Within HSE12s, TaPd2Ni (P4/mmm, no. 123) is found to have a net magnetization of 0.27 Bohr magnetons per atom.

rock-salt indium(III) phosphide (Fm-3m, no. 225) was studied in LDA, where its formation energy per atom equals -0.05 eV atom⁻¹. In experiments on InP (F-43m), the formation enthalpy is -88.7 kJ/mol (298 K).

Within PBEsol, CV2 (P-3m1, no. 164) (uniaxially strained by +1.2% along [11-20]) (remark: doubtful: a reported test of magnetic order or of stability may not show what is said of it) is found to have an energy difference ΔE with respect to the unstrained lattice of -2.261 meV/atom.

Within r2SCAN+D3(BJ), Nb2S (P4/nmm, no. 129) is found to have a D(E) averaged from about 0.4 eV below to about 0.4 eV above EF of 0.542 states/eV per atom and a max. Γ phonon freq. (computed cell) of 357.9 cm-1.